With r2SCAN, we obtain for InY3O6 (Ia-3) a shear modulus μ of 60 GPa and a modulus of elasticity of 159 GPa.